First-principles data

- InAl2N3 (space group Cmc21, orthorhombic): r²SCAN E_form -1.12 eV per atom
- Ba3Y2O6 (space group I4/mmm, tetragonal): r²SCAN E_form -3.24 eV per atom
- Li2ZnSnS4 (space group I-42m): HSE06+D3 E_form -1.05 eV per atom
- Sr16Ni15CoO48 (space group Cm): r2SCAN+U E_form -1.88 eV per atom
- ZnRuO4 (space group I-4, tetragonal): r²SCAN E_form -0.97 eV per atom
- orthorhombic cobalt monophosphide: r²SCAN E_form -0.51 eV per atom [experiment: formation enthalpy -34 kcal/mol (298 K)]
- BaThN2 (space group P63/mmc, hexagonal): r²SCAN E_form -1.43 eV per atom
- Na2Se2O7 (space group P-1, triclinic): r2SCAN+rVV10 E_form -1.20 eV per atom [experiment: Na2Se2O7 (phase not stated): formation enthalpy -1322 kJ/mol (single crystal, 298.15 K, calorimetry)]
- Zr8C4O3 (space group C2/m, monoclinic): GGA-PBEsol E_form -1.66 eV per atom
- KLi2Cu3As2 (space group R-3m, rhombohedral): r²SCAN E_form -0.42 eV per atom
- AgAlO2 (space group P63/mmc): HSE E_form -2.03 eV per atom
- SmTaB4 (space group Pbam): r2SCAN+rVV10 E_form -0.67 eV per atom
- CaPtCu (space group Pnma, orthorhombic): r2SCAN+rVV10 E_form -0.57 eV per atom
- thortveitite-type scandium disilicate: r2SCAN+rVV10 E_form -3.49 eV per atom
- Na6UMo4O18 (space group P-1, triclinic): r²SCAN E_form -2.36 eV per atom
- Ba2NCl (space group R-3m): r2SCAN+rVV10 E_form -1.66 eV per atom
- K4Na2Si6O15 (space group C2/c, monoclinic): r²SCAN E_form -2.74 eV per atom
- silica (space group I-42d, tetragonal): r2SCAN+rVV10 E_form -3.04 eV per atom [experiment: SiO2 (alpha quartz, P3121): formation enthalpy -910.94 kJ/mol]
- Fe3Sn2 (space group R-3m, rhombohedral): GGA-PBEsol E_form -0.01 eV per atom
- CaCd3O4 (space group Cmmm, orthorhombic): r2SCAN+rVV10 E_form -1.82 eV per atom
- CuHgInTe3 (space group Cm, monoclinic): r2SCAN+rVV10 E_form -0.27 eV per atom
- HfFeSi (space group Pnma, orthorhombic): GGA-PBEsol E_form -0.83 eV per atom
- SbTeSe4 (space group P2/m, monoclinic): optB88-vdW E_form -0.07 eV per atom
- gallium (space group Cmce, orthorhombic): r2SCAN+rVV10 E_form 0.00 eV per atom
- Sr2Mg16Ga (space group R3m, rhombohedral): r²SCAN E_form -0.06 eV per atom
- Mn2SbTe (space group P-6m2, hexagonal): r²SCAN E_form -0.31 eV per atom
- FeGa8Si7O28 (space group P1, triclinic): r²SCAN E_form -2.43 eV per atom
- CaGeN2 (space group I-42d, tetragonal): r2SCAN+rVV10 E_form -0.86 eV per atom
- Ba6CeO8 (space group Fm-3m): r2SCAN+rVV10 E_form -3.02 eV per atom
- Bi2Sn2Te5 (space group P-3m1, trigonal): r2SCAN+rVV10 E_form -0.28 eV per atom
- Fe64Si63Sb (space group Pm-3m, cubic), nonmagnetic calculation: r²SCAN E_form -0.24 eV per atom
- antifluorite rubidium oxide: r²SCAN E_form -1.06 eV per atom [experiment: formation enthalpy -330 kJ/mol (antifluorite, 298 K)]